Computed values

Within r²SCAN, cubic ReZr2Y in Fm-3m is found to have a total magnetic moment per atom of 0.00 Bohr magnetons per atom.